Calculated properties

We ran r2SCAN meta-GGA on Ni₂PdZn₈ (Cmmm, no. 65) and found that its interband ε2 (3 eV) is 13 and its interband ε2 (5 eV) is 6.5. When Hf₃CoPd₂Zn₃ (P6̄2m, no. 189) is calculated with r2SCAN meta-GGA, the interband ε2 (0.5 eV) is 61, the interband ε2 (0.75 eV) is 37, the interband ε2 (1 eV) is 29, the interband ε2 (1.25 eV) is 27, the interband ε2 (1.5 eV) is 30 and the interband ε2 (2 eV) is 17. We ran r2SCAN meta-GGA on CrFe₁₂Ge₃ (Pm3̄m, no. 221) and found that its interband ε2 (0.5 eV) is 73, its interband ε2 (0.75 eV) is 37, its interband ε2 (1 eV) is 27, its interband ε2 (1.25 eV) is 25, its interband ε2 (1.5 eV) is 29 and its interband ε2 (2 eV) is 30. When Mn₃Ga (P4mm, no. 99) is calculated with r2SCAN meta-GGA, the interband ε2 (3 eV) is 12 and the interband ε2 (5 eV) is 7.9. We ran r²SCAN+rVV10 on Cs₂BiTe₃ (Cmcm, no. 63) and found that its interband ε2 (3 eV) is 8.3 and its interband ε2 (5 eV) is 4.9. We ran r2SCAN meta-GGA on V₂W₄Mo₃ (P3̄m1, no. 164) and found that its interband ε2 (3 eV) is 23 and its interband ε2 (5 eV) is 21. We ran r2SCAN meta-GGA on La₂Cu₃ZnAl₄ (P4̄m2, no. 115) and found that its interband ε2 (3 eV) is 11 and its interband ε2 (5 eV) is 9.5. We ran r2SCAN meta-GGA on Ca₅PdAg₂ (Pbam, no. 55) and found that its interband ε2 (3 eV) is 3.3 and its interband ε2 (5 eV) is 2.9. We ran r2SCAN meta-GGA on Au₅In (C2/m, no. 12) and found that its interband ε2 (3 eV) is 7.4 and its interband ε2 (5 eV) is 4.8. When LaZr (Pbcm, no. 57) is calculated with r2SCAN meta-GGA, the interband ε2 (0.5 eV) is 86, the interband ε2 (0.75 eV) is 70, the interband ε2 (1 eV) is 60, the interband ε2 (1.25 eV) is 43, the interband ε2 (1.5 eV) is 37 and the interband ε2 (2 eV) is 26. We ran r2SCAN meta-GGA on Sr2AuZn (Amm2) and found that its interband ε2 (0.5 eV) is 66, its interband ε2 (0.75 eV) is 52, its interband ε2 (1 eV) is 28, its interband ε2 (1.25 eV) is 21, its interband ε2 (1.5 eV) is 14 and its interband ε2 (2 eV) is 6.2. When NbNi2B4 (Immm) is calculated with r2SCAN meta-GGA, the interband ε2 (0.5 eV) is 28, the interband ε2 (0.75 eV) is 23, the interband ε2 (1 eV) is 22, the interband ε2 (1.25 eV) is 25, the interband ε2 (1.5 eV) is 26 and the interband ε2 (2 eV) is 20.